compound & symmetry & system & expt. & method & remark & result \\
\hline
Fe$_{6}$Ga$_{2}$N & P4/mmm, no. 123 & - & - & SevenNet-l3i5 (machine-learned potential) & - & lowest optical phonon at the zone centre (negative if imaginary) -183.6 cm⁻¹ \\
CsI$_{3}$In & R-3, no. 148 & - & - & SevenNet-l3i5 (machine-learned potential) & - & lowest optical phonon at the zone centre (negative if imaginary) 17.75 cm⁻¹ \\
Hf$_{2}$ReRh & P4/mmm, no. 123 & - & - & DFT (LDA) & - & lowest optical phonon at the zone centre (negative if imaginary) 96.05 cm⁻¹ \\
La$_{2}$SiZn$_{3}$ & Fmmm, no. 69 & - & - & DFT-PBEsol & - & lowest optical phonon at the zone centre (negative if imaginary) -41.34 cm⁻¹ \\
Ag$_{3}$AuHg$_{2}$O$_{8}$ & P-1, no. 2 & - & - & MACE-MPA-0 (machine-learned potential) & - & lowest optical phonon at the zone centre (negative if imaginary) 41.09 cm⁻¹ \\
Au$_{4}$RhSc$_{5}$ & P4/mmm, no. 123 & - & - & SevenNet-l3i5 (machine-learned potential) & - & lowest optical phonon at the zone centre (negative if imaginary) 30.40 cm⁻¹ \\
Co$_{2}$Ni$_{3}$Pd$_{2}$ & C2/m, no. 12 & - & - & EAM (force field) & - & lowest optical phonon at the zone centre (negative if imaginary) 101.9 cm⁻¹ \\
CInSc$_{2}$Sn & P4/mmm, no. 123 & - & - & PET-OMAD-S (machine-learned potential) & - & lowest optical phonon at the zone centre (negative if imaginary) 88.37 cm⁻¹ \\
Ba$_{2}$O$_{8}$Si$_{3}$ & P2$_{1}$, no. 4 & -1.5% biaxial strain in the (001) plane & unstrained Ba2O8Si3 (orthorhombic): refractive index = 1.625 (single crystal, at 589 nm, middle principal value) & DFT-PBEsol & doubtful: the cell isn't fully relaxed & lowest optical phonon at the zone centre (negative if imaginary) 56.64 cm⁻¹; mean electronic relative permittivity 2.905; long-wavelength refractive index (mean over directions) 1.704 \\
AlBiIn$_{5}$P$_{5}$ & P3m1, no. 156 & - & - & PET-OMAD-S (machine-learned potential) & - & lowest optical phonon at the zone centre (negative if imaginary) 18.73 cm⁻¹ \\
As$_{2}$Br$_{2}$OSe & Pm, no. 6 & - & - & rVV10 & - & lowest optical phonon at the zone centre (negative if imaginary) -176.3 cm⁻¹ \\
WMoCo & Imm2 & - & - & DFT-PBEsol & - & lowest optical phonon at the zone centre (negative if imaginary) 60.56 cm⁻¹ \\
MnTa$_{4}$ & I4/m, no. 87 & - & - & hybrid DFT (HSE06) & - & lowest optical phonon at the zone centre (negative if imaginary) 118.7 cm⁻¹ \\
C$_{4}$Hf$_{3}$Ti$_{3}$ & P3m1, no. 156 & - & - & MACE-MPA-0 (machine-learned potential) & - & lowest optical phonon at the zone centre (negative if imaginary) -41.49 cm⁻¹ \\
CFN & I4mm, no. 107 & - & - & PET-MAD-S 1.6+D3(BJ) (machine-learned potential) & - & lowest optical phonon at the zone centre (negative if imaginary) 125.9 cm⁻¹ \\
In$_{2}$MoTi$_{3}$ & Cmmm, no. 65 & - & - & SevenNet-l3i5 (machine-learned potential) & doubtful: it relaxed to a cell whose proportions differ from the given one's by over 8% & lowest optical phonon at the zone centre (negative if imaginary) -34.74 cm⁻¹ \\
Hg$_{5}$STe$_{5}$Zn & P3m1, no. 156 & - & - & PET-OMat-S+D3(BJ) (machine-learned potential) & - & lowest optical phonon at the zone centre (negative if imaginary) 12.89 cm⁻¹ \\
Ga2TeSe & P63mc & - & - & DFT (LDA) & - & lowest optical phonon at the zone centre (negative if imaginary) 18.59 cm⁻¹ \\
CoCu & Pmma, no. 51 & - & - & DFT-PBEsol & - & lowest optical phonon at the zone centre (negative if imaginary) 108.0 cm⁻¹ \\
Bi$_{2}$C$_{4}$Li$_{6}$O$_{16}$S & Fd-3, no. 203 & - & - & MACE-MPA-0 (machine-learned potential) & - & lowest optical phonon at the zone centre (negative if imaginary) -128.5 cm⁻¹ \\
Zr2V2C3N & R-3m & - & - & SevenNet-l3i5 (machine-learned potential) & - & lowest optical phonon at the zone centre (negative if imaginary) 97.78 cm⁻¹ \\
C10H10F6ClN2P & C2/m & - & - & PET-MAD-S 1.6+D3(BJ) (machine-learned potential) & - & lowest optical phonon at the zone centre (negative if imaginary) 11.18 cm⁻¹ \\
FeHfSb & P6$_{3}$mc, no. 186 & - & - & SevenNet-0 (machine-learned potential) & - & lowest optical phonon at the zone centre (negative if imaginary) 74.67 cm⁻¹ \\
Ru$_{5}$Si$_{4}$W & P4/mmm, no. 123 & - & - & DFT-PBEsol & - & lowest optical phonon at the zone centre (negative if imaginary) 47.04 cm⁻¹ \\
Zr2PtNi3Si4 & P-4m2 & - & - & hybrid DFT (HSE06) & - & lowest optical phonon at the zone centre (negative if imaginary) 95.17 cm⁻¹ \\
AlCaIn$_{2}$Mn & P4/mmm, no. 123 & - & - & DFT (r2SCAN) & not the ground state; doubtful & lowest optical phonon at the zone centre (negative if imaginary) 46.87 cm⁻¹ \\
C$_{12}$Hf & Fm-3m, no. 225 & - & - & PET-OMAD-S (machine-learned potential) & - & lowest optical phonon at the zone centre (negative if imaginary) -864.2 cm⁻¹ \\
AsFSe & P2$_{1}$, no. 4 & - & - & rVV10 & - & lowest optical phonon at the zone centre (negative if imaginary) 64.00 cm⁻¹ \\
Cr$_{3}$Sn & Pm-3n, no. 223 & - & - & MACE-MPA-0 (machine-learned potential) & - & lowest optical phonon at the zone centre (negative if imaginary) 79.93 cm⁻¹ \\
Au3TaS3Te & R3m & - & - & MACE-MPA-0 (machine-learned potential) & - & lowest optical phonon at the zone centre (negative if imaginary) 14.22 cm⁻¹ \\
AgCo$_{8}$Ni & P3m1, no. 156 & - & - & SevenNet-0 (machine-learned potential) & - & lowest optical phonon at the zone centre (negative if imaginary) 32.26 cm⁻¹ \\
Mg4Hg3Se3Te4 & R3m & - & - & PET-OMAD-S (machine-learned potential) & - & lowest optical phonon at the zone centre (negative if imaginary) 10.48 cm⁻¹ \\